First-principles data

Calculations on a (0 1 0) slab of potassium sodium phosphide (KNa2P) in Pmmn (slab thickness = 6.4 Å) with HSE06 yield a surface energy of 0.31 J/m2. With WC, we obtain for the (100) surface of WRh2Cu in I4/mmm (9.6 Å film) a calculated band gap of 0.00 eV. With OFR2, we obtain for Hf2Zr2GaSi in C2 a calculated band gap of 0.00 eV. Calculations on a (1 0 0) slab of yttrium scandium nitride (YSc4N5) in C2/m (slab thickness = 18.6 Å) with r²SCAN yield a calculated band gap of 0.56 eV. With MVS, we obtain for Hf substituting for Ba (14-fold site) in Ba5Ga5Sn in P-6m2 (1 in 15) a density of states within about 0.4 eV of the Fermi level of 0.284 states/eV per atom. With PBEsol, we obtain for WRh2Co intermetallic in Ama2 a magnetic moment of 0.16 μB/atom. With HSE06, we obtain for sodium lithium oxide (Na5LiO6) in R32 (remark: doubtful: the cell and its end members may not have kept one structure) an energy of mixing from LiO and NaO in the P-6m2 structure of 70.55 meV/atom. With vdW-DF-cx, we obtain for tin bismuth phosphide (Sn4Bi2P) in R-3m a volume of 28.8 Å³/atom.